VV⁰ in 3C-SiC with back Ge at (−2, +2, −2)% strain | PBE spin-spin tensor | zero-field splitting D 1478 MHz | rhombic splitting E 90.9 MHz